Relaxed structures from a DFT study of these cases:
- a 2-atom W cluster on bare rutile TiO2(110)
- a single W adatom on bare rutile TiO2(110)
- a 3-atom W cluster on bare rutile TiO2(110)
- a 4-atom W cluster on bare rutile TiO2(110)
- a 5-atom W cluster on bare rutile TiO2(110)
- a 6-atom W cluster on bare rutile TiO2(110)

They can include metastable forms and reference structures, such as a clean host or a free molecule. Learned potentials proposed many of the starting structures, and made any amorphous part.

A slab (H12O78Ti36W2, net moment 1.7 μB), relaxed in r2SCAN+rVV10 with the first 54 atoms held:
128
Lattice="10.9719 0 0 3.3121 10.4601 0 0 0 28.6" pbc="T T F"
H 0.693 0.504 2
H 3.074 2.247 2
H 5.455 3.991 2
H 7.836 5.734 2
H 10.216 7.477 2
H 12.597 9.221 2
H 6.2 1.511 2.433
O 2.484 1.582 2.391
O 4.865 3.325 2.391
H 8.581 3.255 2.433
H 10.962 4.998 2.433
O 7.245 5.068 2.391
H 2.371 6.741 2.433
O 9.626 6.812 2.391
H 4.751 8.485 2.433
O 12.007 8.555 2.391
H 7.132 10.228 2.433
O 3.415 10.298 2.391
O 6.676 0.872 3.001
O 9.057 2.615 3.001
O 11.438 4.358 3.001
O 2.846 6.102 3.001
O 5.227 7.845 3.001
O 7.608 9.588 3.001
Ti 0 0 4.27
Ti 5.486 0 4.27
O 9.032 0.152 4.27
O 4.321 1.591 4.27
Ti 2.381 1.743 4.27
Ti 7.867 1.743 4.27
O 11.413 1.895 4.27
O 6.701 3.335 4.27
Ti 4.761 3.487 4.27
Ti 10.247 3.487 4.27
O 2.821 3.639 4.27
O 9.082 5.078 4.27
Ti 1.656 5.23 4.27
Ti 7.142 5.23 4.27
O 5.202 5.382 4.27
O 11.463 6.822 4.27
Ti 4.037 6.973 4.27
Ti 9.523 6.973 4.27
O 7.583 7.125 4.27
O 2.871 8.565 4.27
Ti 6.417 8.717 4.27
Ti 11.903 8.717 4.27
O 9.964 8.869 4.27
O 5.252 10.308 4.27
O 6.676 0.872 5.538
O 9.057 2.615 5.538
O 11.438 4.358 5.538
O 2.846 6.102 5.538
O 5.227 7.845 5.538
O 7.608 9.588 5.538
O 2.405 1.734 6.312
O 4.777 3.473 6.31
O 7.165 5.219 6.298
O 9.551 6.975 6.295
O 11.913 8.695 6.293
O 3.331 10.45 6.302
Ti 1.185 0.852 7.446
Ti 5.999 4.378 7.437
Ti 13.056 9.535 7.448
Ti 6.701 0.876 7.542
Ti 3.593 2.611 7.474
O 2.431 4.177 7.539
O 4.816 5.932 7.542
Ti 8.413 6.134 7.485
Ti 7.601 9.575 7.545
O 8.631 0.705 7.557
O 4.738 1.032 7.554
O 11.02 2.438 7.554
O 7.125 2.771 7.555
Ti 11.445 4.341 7.58
O 9.509 4.499 7.574
Ti 2.87 6.096 7.563
O 11.901 6.243 7.582
O 7.186 7.685 7.566
Ti 10.71 7.828 7.607
O 3.298 7.992 7.58
O 9.556 9.432 7.576
O 5.669 9.742 7.558
Ti 9.07 2.606 7.724
Ti 5.242 7.832 7.733
O 7.121 5.204 8.841
O 9.525 6.937 8.799
O 11.938 8.739 8.803
O 0.049 0.018 8.851
O 2.401 1.739 8.874
O 4.771 3.478 8.874
O 6.673 0.951 9.532
O 11.473 4.28 9.544
O 2.946 6.029 9.531
O 7.541 9.623 9.541
O 9.07 2.595 9.597
O 5.247 7.825 9.601
Ti 0.078 0.029 10.625
Ti 5.425 0.1 10.618
Ti 7.112 5.199 10.625
O 11.529 6.846 10.636
O 9.972 8.892 10.626
Ti 2.392 1.721 10.655
Ti 4.787 3.483 10.654
Ti 1.768 5.132 10.702
Ti 12.03 8.791 10.709
Ti 9.499 6.875 10.789
O 9.16 0.174 10.927
O 8.971 5.009 10.917
O 7.526 7.009 10.941
O 2.946 8.642 10.917
O 4.314 1.613 11.034
O 11.495 1.899 11.039
O 6.651 3.307 11.042
O 2.861 3.588 11.046
O 5.183 5.312 11.048
O 5.303 10.35 11.042
Ti 7.903 1.724 11.066
Ti 10.246 3.51 11.05
Ti 4.031 6.976 11.067
Ti 6.466 8.651 11.067
O 6.795 0.553 12.079
O 9.079 2.6 12.135
O 11.326 4.681 12.079
O 2.608 6.254 12.064
O 5.236 7.837 12.138
O 7.92 9.366 12.084
W 11.33 6.834 12.589
W 9.966 8.903 12.581

A slab (H12O78Ti36W2, net moment 2 μB), relaxed in r2SCAN+rVV10 with the first 54 atoms held:
128
Lattice="10.9719 0 0 3.3121 10.4601 0 0 0 28.6" pbc="T T F"
H 0.693 0.504 2
H 3.074 2.247 2
H 5.455 3.991 2
H 7.836 5.734 2
H 10.216 7.477 2
H 12.597 9.221 2
H 6.2 1.511 2.433
O 2.484 1.582 2.391
O 4.865 3.325 2.391
H 8.581 3.255 2.433
H 10.962 4.998 2.433
O 7.245 5.068 2.391
H 2.371 6.741 2.433
O 9.626 6.812 2.391
H 4.751 8.485 2.433
O 12.007 8.555 2.391
H 7.132 10.228 2.433
O 3.415 10.298 2.391
O 6.676 0.872 3.001
O 9.057 2.615 3.001
O 11.438 4.358 3.001
O 2.846 6.102 3.001
O 5.227 7.845 3.001
O 7.608 9.588 3.001
Ti 0 0 4.27
Ti 5.486 0 4.27
O 9.032 0.152 4.27
O 4.321 1.591 4.27
Ti 2.381 1.743 4.27
Ti 7.867 1.743 4.27
O 11.413 1.895 4.27
O 6.701 3.335 4.27
Ti 4.761 3.487 4.27
Ti 10.247 3.487 4.27
O 2.821 3.639 4.27
O 9.082 5.078 4.27
Ti 1.656 5.23 4.27
Ti 7.142 5.23 4.27
O 5.202 5.382 4.27
O 11.463 6.822 4.27
Ti 4.037 6.973 4.27
Ti 9.523 6.973 4.27
O 7.583 7.125 4.27
O 2.871 8.565 4.27
Ti 6.417 8.717 4.27
Ti 11.903 8.717 4.27
O 9.964 8.869 4.27
O 5.252 10.308 4.27
O 6.676 0.872 5.538
O 9.057 2.615 5.538
O 11.438 4.358 5.538
O 2.846 6.102 5.538
O 5.227 7.845 5.538
O 7.608 9.588 5.538
O 2.405 1.734 6.303
O 4.779 3.472 6.303
O 7.166 5.22 6.29
O 9.556 6.975 6.29
O 11.909 8.698 6.291
O 3.331 10.446 6.29
Ti 1.167 0.845 7.437
Ti 6 4.386 7.437
O 4.738 1.032 7.543
O 11.015 2.436 7.535
Ti 3.592 2.604 7.468
O 7.126 2.771 7.547
O 2.434 4.179 7.528
O 4.817 5.932 7.536
Ti 8.432 6.14 7.477
Ti 13.044 9.519 7.479
O 5.673 9.741 7.548
O 8.626 0.711 7.556
Ti 6.703 0.879 7.566
Ti 11.451 4.342 7.606
O 9.511 4.498 7.57
Ti 2.868 6.092 7.61
O 11.899 6.236 7.582
O 7.184 7.689 7.555
Ti 10.728 7.843 7.647
O 3.306 7.989 7.572
O 9.555 9.438 7.569
Ti 7.604 9.569 7.567
Ti 9.071 2.605 7.73
Ti 5.242 7.836 7.731
O 0.046 0.022 8.832
O 7.121 5.203 8.832
O 9.506 6.949 8.801
O 11.946 8.735 8.801
O 2.401 1.742 8.86
O 4.77 3.477 8.86
O 6.673 0.947 9.521
O 11.485 4.258 9.521
O 2.938 6.036 9.52
O 7.549 9.622 9.522
O 9.08 2.591 9.583
O 5.254 7.824 9.583
Ti 0.048 0.023 10.621
Ti 5.428 0.094 10.637
Ti 2.388 1.72 10.646
Ti 4.794 3.482 10.646
Ti 7.117 5.199 10.621
O 11.486 6.8 10.602
O 9.955 8.893 10.635
Ti 1.74 5.124 10.75
Ti 9.503 6.87 10.816
Ti 12.019 8.712 10.819
O 9.177 0.187 10.938
O 8.974 5.004 10.914
O 7.519 7.007 10.938
O 2.988 8.656 10.914
O 4.313 1.615 11.02
O 11.5 1.902 11.031
O 6.652 3.305 11.025
O 2.869 3.588 11.043
O 5.182 5.311 11.03
O 5.308 10.356 11.025
Ti 7.922 1.697 11.063
Ti 10.251 3.501 11.051
Ti 4.035 6.985 11.052
Ti 6.459 8.661 11.063
O 6.794 0.557 12.071
O 9.08 2.605 12.129
O 11.351 4.647 12.06
O 2.609 6.284 12.06
O 5.243 7.83 12.129
O 7.884 9.391 12.073
W 11.406 6.923 12.579
W 9.949 8.904 12.591

A slab (H12O78Ti36W2, net moment 1.5 μB), relaxed in r2SCAN+rVV10 with the first 54 atoms held:
128
Lattice="10.9719 0 0 3.3121 10.4601 0 0 0 28.6" pbc="T T F"
H 0.693 0.504 2
H 3.074 2.247 2
H 5.455 3.991 2
H 7.836 5.734 2
H 10.216 7.477 2
H 12.597 9.221 2
H 6.2 1.511 2.433
O 2.484 1.582 2.391
O 4.865 3.325 2.391
H 8.581 3.255 2.433
H 10.962 4.998 2.433
O 7.245 5.068 2.391
H 2.371 6.741 2.433
O 9.626 6.812 2.391
H 4.751 8.485 2.433
O 12.007 8.555 2.391
H 7.132 10.228 2.433
O 3.415 10.298 2.391
O 6.676 0.872 3.001
O 9.057 2.615 3.001
O 11.438 4.358 3.001
O 2.846 6.102 3.001
O 5.227 7.845 3.001
O 7.608 9.588 3.001
Ti 0 0 4.27
Ti 5.486 0 4.27
O 9.032 0.152 4.27
O 4.321 1.591 4.27
Ti 2.381 1.743 4.27
Ti 7.867 1.743 4.27
O 11.413 1.895 4.27
O 6.701 3.335 4.27
Ti 4.761 3.487 4.27
Ti 10.247 3.487 4.27
O 2.821 3.639 4.27
O 9.082 5.078 4.27
Ti 1.656 5.23 4.27
Ti 7.142 5.23 4.27
O 5.202 5.382 4.27
O 11.463 6.822 4.27
Ti 4.037 6.973 4.27
Ti 9.523 6.973 4.27
O 7.583 7.125 4.27
O 2.871 8.565 4.27
Ti 6.417 8.717 4.27
Ti 11.903 8.717 4.27
O 9.964 8.869 4.27
O 5.252 10.308 4.27
O 6.676 0.872 5.538
O 9.057 2.615 5.538
O 11.438 4.358 5.538
O 2.846 6.102 5.538
O 5.227 7.845 5.538
O 7.608 9.588 5.538
O 2.412 1.72 6.307
O 4.779 3.461 6.298
O 7.175 5.216 6.3
O 9.543 6.948 6.305
O 11.939 8.699 6.299
O 3.354 10.438 6.3
Ti 5.958 4.331 7.45
Ti 10.762 7.85 7.43
O 8.627 0.69 7.535
O 11.019 2.453 7.51
Ti 3.552 2.578 7.468
Ti 11.464 4.347 7.529
O 4.808 5.924 7.538
Ti 8.349 6.082 7.479
O 7.19 7.66 7.538
O 9.579 9.41 7.524
Ti 7.632 9.573 7.538
Ti 13.168 9.621 7.503
Ti 1.187 0.858 7.59
O 4.741 1.008 7.598
Ti 9.066 2.59 7.564
O 7.132 2.758 7.561
O 2.433 4.193 7.554
O 9.505 4.507 7.563
O 11.889 6.243 7.566
Ti 5.232 7.819 7.574
O 3.303 7.991 7.594
O 5.691 9.729 7.605
Ti 6.694 0.848 7.672
Ti 2.861 6.088 7.706
O 10.95 0.041 8.814
O 2.37 1.798 8.848
O 4.833 3.501 8.826
O 7.161 5.218 8.847
O 11.897 8.666 8.838
O 9.537 6.958 8.86
O 9.099 2.56 9.519
O 11.446 4.324 9.52
O 7.733 9.477 9.528
O 6.722 0.819 9.584
O 2.87 6.071 9.607
O 5.25 7.736 9.559
Ti 4.936 3.539 10.623
Ti 9.555 6.946 10.644
Ti 6.552 8.557 10.642
Ti 11.897 8.62 10.629
O 5.306 10.323 10.602
Ti 2.653 1.797 10.708
Ti 10.156 3.62 10.661
Ti 7.117 5.167 10.655
Ti 3.286 10.32 10.795
O 4.456 1.618 10.879
O 2.971 3.644 10.855
O 12.266 10.43 10.927
Ti 7.851 1.578 10.979
Ti 1.697 5.093 11.046
O 9.087 5.076 11.047
O 11.406 6.718 11.011
O 7.639 7.063 11.037
O 2.76 8.442 10.971
O 6.839 3.314 11.064
O 5.277 5.397 11.13
Ti 3.98 6.905 11.05
O 9.96 8.753 11.058
Ti 8.789 10.379 11.068
O 9.457 2.286 12.03
O 11.534 3.895 12.009
O 7.364 9.686 12.034
O 6.693 0.803 12.124
O 2.835 6.01 12.14
O 5.083 8.181 12.119
W 5.067 10.132 12.539
O 2.202 1.658 12.649
W 11.253 1.721 12.57

A slab (H12O78Ti36W2), relaxed in PBEsol with the first 54 atoms held:
128
Lattice="10.9719 0 0 3.3121 10.4601 0 0 0 28.6" pbc="T T F"
H 0.693 0.504 2
H 3.074 2.247 2
H 5.455 3.991 2
H 7.836 5.734 2
H 10.216 7.477 2
H 12.597 9.221 2
H 6.2 1.511 2.433
O 2.484 1.582 2.391
O 4.865 3.325 2.391
H 8.581 3.255 2.433
H 10.962 4.998 2.433
O 7.245 5.068 2.391
H 2.371 6.741 2.433
O 9.626 6.812 2.391
H 4.751 8.485 2.433
O 12.007 8.555 2.391
H 7.132 10.228 2.433
O 3.415 10.298 2.391
O 6.676 0.872 3.001
O 9.057 2.615 3.001
O 11.438 4.358 3.001
O 2.846 6.102 3.001
O 5.227 7.845 3.001
O 7.608 9.588 3.001
Ti 0 0 4.27
Ti 5.486 0 4.27
O 9.032 0.152 4.27
O 4.321 1.591 4.27
Ti 2.381 1.743 4.27
Ti 7.867 1.743 4.27
O 11.413 1.895 4.27
O 6.701 3.335 4.27
Ti 4.761 3.487 4.27
Ti 10.247 3.487 4.27
O 2.821 3.639 4.27
O 9.082 5.078 4.27
Ti 1.656 5.23 4.27
Ti 7.142 5.23 4.27
O 5.202 5.382 4.27
O 11.463 6.822 4.27
Ti 4.037 6.973 4.27
Ti 9.523 6.973 4.27
O 7.583 7.125 4.27
O 2.871 8.565 4.27
Ti 6.417 8.717 4.27
Ti 11.903 8.717 4.27
O 9.964 8.869 4.27
O 5.252 10.308 4.27
O 6.676 0.872 5.538
O 9.057 2.615 5.538
O 11.438 4.358 5.538
O 2.846 6.102 5.538
O 5.227 7.845 5.538
O 7.608 9.588 5.538
O 2.388 1.725 6.288
O 4.782 3.472 6.295
O 7.165 5.224 6.311
O 9.539 6.96 6.311
O 11.925 8.711 6.295
O 3.352 10.453 6.287
Ti 5.958 4.295 7.441
Ti 10.782 7.844 7.44
Ti 3.532 2.536 7.474
O 9.498 4.517 7.543
O 4.801 5.923 7.532
Ti 8.382 6.053 7.475
O 11.893 6.264 7.541
O 7.196 7.671 7.533
O 9.573 9.419 7.542
Ti 13.207 9.605 7.472
O 8.627 0.711 7.552
Ti 1.233 0.832 7.626
O 4.757 1.014 7.565
O 11.01 2.468 7.562
Ti 9.085 2.566 7.596
O 7.123 2.767 7.551
O 2.418 4.2 7.565
Ti 11.477 4.347 7.587
Ti 5.267 7.789 7.584
O 3.307 7.987 7.577
Ti 7.644 9.56 7.6
O 5.687 9.716 7.579
Ti 6.693 0.85 7.71
Ti 2.873 6.088 7.725
O 2.434 1.747 8.792
O 4.81 3.512 8.838
O 11.884 8.684 8.838
O 14.264 10.445 8.792
O 7.162 5.232 8.869
O 9.531 6.96 8.869
O 9.017 2.638 9.524
O 11.42 4.454 9.519
O 5.289 7.715 9.523
O 7.691 9.533 9.529
O 6.699 0.856 9.581
O 2.867 6.085 9.586
O 11.436 1.917 10.575
Ti 4.809 3.516 10.626
Ti 11.89 8.666 10.626
O 5.265 10.263 10.574
Ti 10.204 3.582 10.703
Ti 7.141 5.22 10.655
Ti 9.557 6.964 10.655
Ti 6.49 8.594 10.707
Ti 2.493 1.744 10.781
Ti 14.207 10.438 10.78
O 8.957 0.031 10.937
O 4.433 1.688 10.928
O 2.963 3.67 10.934
O 2.766 8.509 10.925
Ti 5.501 0.012 11.033
Ti 7.882 1.705 11.032
O 6.763 3.388 11.033
Ti 1.711 5.169 11.045
O 11.412 6.787 11.045
Ti 4.013 7.008 11.044
O 9.94 8.792 11.04
O 9.071 5.097 11.056
O 5.287 5.391 11.052
O 7.63 7.082 11.066
O 6.693 0.861 12.119
O 9.345 2.356 12.076
O 11.594 3.971 12.059
O 2.862 6.091 12.117
O 5.105 8.209 12.059
O 7.354 9.828 12.081
W 11.347 1.823 12.519
W 5.353 10.36 12.519

A slab (H12O78Ti36W2), relaxed in rev-vdW-DF2 with the first 54 atoms held:
128
Lattice="10.9719 0 0 3.3121 10.4601 0 0 0 28.6" pbc="T T F"
H 0.693 0.504 2
H 3.074 2.247 2
H 5.455 3.991 2
H 7.836 5.734 2
H 10.216 7.477 2
H 12.597 9.221 2
H 6.2 1.511 2.433
O 2.484 1.582 2.391
O 4.865 3.325 2.391
H 8.581 3.255 2.433
H 10.962 4.998 2.433
O 7.245 5.068 2.391
H 2.371 6.741 2.433
O 9.626 6.812 2.391
H 4.751 8.485 2.433
O 12.007 8.555 2.391
H 7.132 10.228 2.433
O 3.415 10.298 2.391
O 6.676 0.872 3.001
O 9.057 2.615 3.001
O 11.438 4.358 3.001
O 2.846 6.102 3.001
O 5.227 7.845 3.001
O 7.608 9.588 3.001
Ti 0 0 4.27
Ti 5.486 0 4.27
O 9.032 0.152 4.27
O 4.321 1.591 4.27
Ti 2.381 1.743 4.27
Ti 7.867 1.743 4.27
O 11.413 1.895 4.27
O 6.701 3.335 4.27
Ti 4.761 3.487 4.27
Ti 10.247 3.487 4.27
O 2.821 3.639 4.27
O 9.082 5.078 4.27
Ti 1.656 5.23 4.27
Ti 7.142 5.23 4.27
O 5.202 5.382 4.27
O 11.463 6.822 4.27
Ti 4.037 6.973 4.27
Ti 9.523 6.973 4.27
O 7.583 7.125 4.27
O 2.871 8.565 4.27
Ti 6.417 8.717 4.27
Ti 11.903 8.717 4.27
O 9.964 8.869 4.27
O 5.252 10.308 4.27
O 6.676 0.872 5.538
O 9.057 2.615 5.538
O 11.438 4.358 5.538
O 2.846 6.102 5.538
O 5.227 7.845 5.538
O 7.608 9.588 5.538
O 2.387 1.729 6.303
O 4.78 3.47 6.307
O 7.165 5.223 6.322
O 9.541 6.958 6.322
O 11.926 8.711 6.306
O 3.348 10.455 6.302
Ti 3.51 2.562 7.499
Ti 5.932 4.325 7.458
Ti 8.355 6.089 7.494
Ti 10.761 7.877 7.458
Ti 13.189 9.633 7.498
O 8.627 0.709 7.575
O 4.756 1.016 7.588
O 11.011 2.468 7.583
Ti 9.068 2.593 7.618
O 7.122 2.768 7.575
O 2.419 4.198 7.591
Ti 11.454 4.371 7.608
O 9.497 4.517 7.562
O 4.802 5.921 7.554
O 11.893 6.264 7.567
O 7.198 7.669 7.55
Ti 5.245 7.814 7.605
O 3.305 7.988 7.602
O 9.574 9.417 7.563
Ti 7.625 9.588 7.621
O 5.684 9.718 7.595
Ti 1.209 0.865 7.654
Ti 6.686 0.87 7.751
Ti 2.856 6.1 7.772
O 2.431 1.742 8.832
O 14.264 10.451 8.831
O 4.81 3.512 8.871
O 7.164 5.234 8.903
O 9.53 6.959 8.903
O 11.885 8.681 8.872
O 6.695 0.859 9.623
O 9.017 2.642 9.56
O 11.415 4.454 9.557
O 2.865 6.09 9.633
O 5.287 7.723 9.556
O 7.685 9.535 9.562
O 11.439 1.927 10.646
O 5.26 10.255 10.644
Ti 4.804 3.517 10.666
Ti 10.203 3.582 10.747
Ti 7.141 5.221 10.696
Ti 9.556 6.962 10.697
Ti 6.489 8.595 10.748
Ti 11.894 8.666 10.666
Ti 2.491 1.736 10.839
Ti 14.208 10.446 10.839
O 8.953 0.037 10.977
O 4.433 1.684 10.971
O 2.955 3.671 10.98
O 2.772 8.511 10.974
Ti 5.502 0.006 11.095
Ti 7.878 1.711 11.095
O 6.757 3.387 11.081
O 9.069 5.098 11.107
Ti 1.702 5.172 11.115
O 5.282 5.394 11.099
O 11.415 6.787 11.095
Ti 4.018 7.004 11.114
O 7.629 7.084 11.112
O 9.941 8.795 11.086
O 9.327 2.377 12.14
O 11.572 3.998 12.128
O 5.126 8.183 12.125
O 7.37 9.806 12.142
O 6.691 0.861 12.193
O 2.861 6.091 12.197
W 11.345 1.808 12.61
W 5.352 10.374 12.609

A slab (H12O78Ti36W3), relaxed in r2SCAN+rVV10 with the first 54 atoms held:
129
Lattice="10.9719 0 0 3.3121 10.4601 0 0 0 28.6" pbc="T T F"
H 0.693 0.504 2
H 3.074 2.247 2
H 5.455 3.991 2
H 7.836 5.734 2
H 10.216 7.477 2
H 12.597 9.221 2
H 6.2 1.511 2.433
O 2.484 1.582 2.391
O 4.865 3.325 2.391
H 8.581 3.255 2.433
H 10.962 4.998 2.433
O 7.245 5.068 2.391
H 2.371 6.741 2.433
O 9.626 6.812 2.391
H 4.751 8.485 2.433
O 12.007 8.555 2.391
H 7.132 10.228 2.433
O 3.415 10.298 2.391
O 6.676 0.872 3.001
O 9.057 2.615 3.001
O 11.438 4.358 3.001
O 2.846 6.102 3.001
O 5.227 7.845 3.001
O 7.608 9.588 3.001
Ti 0 0 4.27
Ti 5.486 0 4.27
O 9.032 0.152 4.27
O 4.321 1.591 4.27
Ti 2.381 1.743 4.27
Ti 7.867 1.743 4.27
O 11.413 1.895 4.27
O 6.701 3.335 4.27
Ti 4.761 3.487 4.27
Ti 10.247 3.487 4.27
O 2.821 3.639 4.27
O 9.082 5.078 4.27
Ti 1.656 5.23 4.27
Ti 7.142 5.23 4.27
O 5.202 5.382 4.27
O 11.463 6.822 4.27
Ti 4.037 6.973 4.27
Ti 9.523 6.973 4.27
O 7.583 7.125 4.27
O 2.871 8.565 4.27
Ti 6.417 8.717 4.27
Ti 11.903 8.717 4.27
O 9.964 8.869 4.27
O 5.252 10.308 4.27
O 6.676 0.872 5.538
O 9.057 2.615 5.538
O 11.438 4.358 5.538
O 2.846 6.102 5.538
O 5.227 7.845 5.538
O 7.608 9.588 5.538
O 2.416 1.74 6.285
O 4.8 3.494 6.298
O 7.149 5.202 6.3
O 9.531 6.955 6.288
O 11.923 8.707 6.295
O 3.329 10.449 6.296
Ti 1.278 0.876 7.425
Ti 10.68 7.812 7.414
O 8.639 0.693 7.536
O 11.025 2.447 7.525
Ti 9.11 2.567 7.542
Ti 3.677 2.678 7.487
Ti 8.274 6.001 7.511
O 7.179 7.688 7.545
Ti 5.277 7.806 7.549
O 3.288 8.007 7.544
O 9.571 9.416 7.54
Ti 13.142 9.547 7.455
O 5.677 9.742 7.545
Ti 6.679 0.861 7.586
O 4.752 1.012 7.56
O 7.147 2.75 7.579
O 2.417 4.201 7.564
O 9.513 4.493 7.568
O 4.794 5.951 7.563
Ti 2.84 6.077 7.621
O 11.88 6.253 7.554
Ti 5.996 4.341 7.685
Ti 11.441 4.35 7.73
Ti 7.621 9.582 7.725
O 2.359 1.72 8.817
O 4.763 3.452 8.822
O 7.175 5.256 8.825
O 9.561 6.982 8.824
O 11.919 8.705 8.84
O 3.321 10.452 8.842
O 6.699 0.807 9.526
O 9.172 2.543 9.51
O 2.812 6.132 9.538
O 5.22 7.901 9.506
O 11.446 4.346 9.584
O 7.635 9.569 9.572
Ti 0.034 0.001 10.622
Ti 8.008 1.615 10.636
Ti 2.363 1.733 10.608
Ti 9.551 6.966 10.604
Ti 11.898 8.671 10.615
O 6.798 3.341 10.727
Ti 4.011 7.107 10.699
O 5.198 5.399 10.767
O 4.199 1.487 10.919
Ti 4.764 3.372 10.88
O 2.751 3.538 10.916
O 9.066 0.08 10.982
O 11.389 1.822 11.012
O 9.159 5.148 10.955
O 11.49 6.847 10.999
O 7.705 7.173 10.954
O 2.841 8.589 10.997
Ti 6.416 8.69 11.043
O 10.03 8.847 10.997
O 5.2 10.293 10.98
Ti 10.206 3.475 11.059
Ti 1.651 5.161 11.05
Ti 7.186 5.29 11.076
Ti 8.77 10.428 11.053
O 8.859 2.651 12.044
O 5.233 7.709 12.029
O 6.635 1.026 12.115
O 11.438 4.33 12.133
O 3.014 5.958 12.146
O 7.615 9.569 12.134
W 6.572 3.029 12.662
W 4.816 5.106 12.684
W 6.994 5.176 13.585

A slab (H12O78Ti36W3), relaxed in r2SCAN+rVV10 with the first 54 atoms held:
129
Lattice="10.9719 0 0 3.3121 10.4601 0 0 0 28.6" pbc="T T F"
H 0.693 0.504 2
H 3.074 2.247 2
H 5.455 3.991 2
H 7.836 5.734 2
H 10.216 7.477 2
H 12.597 9.221 2
H 6.2 1.511 2.433
O 2.484 1.582 2.391
O 4.865 3.325 2.391
H 8.581 3.255 2.433
H 10.962 4.998 2.433
O 7.245 5.068 2.391
H 2.371 6.741 2.433
O 9.626 6.812 2.391
H 4.751 8.485 2.433
O 12.007 8.555 2.391
H 7.132 10.228 2.433
O 3.415 10.298 2.391
O 6.676 0.872 3.001
O 9.057 2.615 3.001
O 11.438 4.358 3.001
O 2.846 6.102 3.001
O 5.227 7.845 3.001
O 7.608 9.588 3.001
Ti 0 0 4.27
Ti 5.486 0 4.27
O 9.032 0.152 4.27
O 4.321 1.591 4.27
Ti 2.381 1.743 4.27
Ti 7.867 1.743 4.27
O 11.413 1.895 4.27
O 6.701 3.335 4.27
Ti 4.761 3.487 4.27
Ti 10.247 3.487 4.27
O 2.821 3.639 4.27
O 9.082 5.078 4.27
Ti 1.656 5.23 4.27
Ti 7.142 5.23 4.27
O 5.202 5.382 4.27
O 11.463 6.822 4.27
Ti 4.037 6.973 4.27
Ti 9.523 6.973 4.27
O 7.583 7.125 4.27
O 2.871 8.565 4.27
Ti 6.417 8.717 4.27
Ti 11.903 8.717 4.27
O 9.964 8.869 4.27
O 5.252 10.308 4.27
O 6.676 0.872 5.538
O 9.057 2.615 5.538
O 11.438 4.358 5.538
O 2.846 6.102 5.538
O 5.227 7.845 5.538
O 7.608 9.588 5.538
O 2.397 1.727 6.308
O 4.787 3.477 6.295
O 7.183 5.232 6.296
O 9.53 6.951 6.303
O 11.915 8.696 6.296
O 3.335 10.448 6.305
Ti 3.625 2.634 7.431
Ti 13.082 9.551 7.416
O 8.636 0.7 7.548
Ti 1.209 0.867 7.468
O 11.02 2.437 7.543
O 2.428 4.187 7.546
Ti 6.051 4.405 7.461
Ti 11.463 4.359 7.526
Ti 10.653 7.784 7.505
Ti 7.627 9.596 7.526
O 4.745 1.024 7.559
Ti 9.063 2.598 7.56
O 7.132 2.756 7.57
O 9.523 4.491 7.588
O 4.801 5.939 7.559
Ti 8.373 6.112 7.646
O 11.896 6.237 7.576
O 7.176 7.695 7.576
Ti 5.235 7.826 7.564
O 3.294 7.993 7.56
O 9.557 9.431 7.564
O 5.67 9.743 7.556
Ti 6.696 0.86 7.716
Ti 2.863 6.091 7.717
O 4.741 3.456 8.836
O 7.133 5.206 8.806
O 9.565 6.989 8.822
O 11.941 8.729 8.837
O 2.387 1.731 8.866
O 3.319 10.448 8.862
O 11.529 4.292 9.539
O 7.601 9.656 9.538
O 6.706 0.86 9.596
O 9.083 2.537 9.55
O 2.873 6.093 9.596
O 5.189 7.855 9.551
Ti 2.401 1.734 10.641
Ti 4.725 3.437 10.612
Ti 10.364 3.353 10.642
Ti 11.936 8.716 10.605
Ti 6.352 8.835 10.645
Ti 14.268 10.423 10.634
O 9.118 5.055 10.725
O 7.593 7.131 10.73
Ti 7.056 5.138 10.764
O 6.59 3.255 10.915
O 5.12 5.266 10.923
O 11.552 6.89 10.944
O 9.094 0.135 11.031
O 4.262 1.562 11.018
Ti 7.811 1.7 11.043
O 11.443 1.825 11.017
O 2.8 3.559 11.024
Ti 4.004 6.899 11.043
Ti 9.585 6.996 10.967
O 2.899 8.595 11.026
O 10.081 8.901 10.951
O 5.219 10.325 11.012
Ti 12.578 5.201 11.069
Ti 8.78 10.39 11.068
O 6.673 0.846 12.144
O 8.979 2.843 12.136
O 11.242 4.415 12.062
O 2.842 6.075 12.144
O 5.445 7.668 12.138
O 7.627 9.359 12.061
W 8.842 4.822 12.662
W 7.288 6.93 12.665
W 9.536 6.961 13.465
